DFT results

## interstitial Cl near the a-HfO2/a-InGaZn4O7 interface, 3.2 Å into the amorphous InGaZn4O7 from interface 2, bonded to 3 Hf + 1 In + 1 Zn at charge +3, bonded to 2 Zn at charge -1
TASK results
remark: one site in one model; a metastable level in HSE06; the glass itself may hold the carrier; not converged with the cell's size; the same calculation in HSE06 missed its lab check
transition level above valence band of amorphous InGaZn4O7 (+1/0): 0.47 eV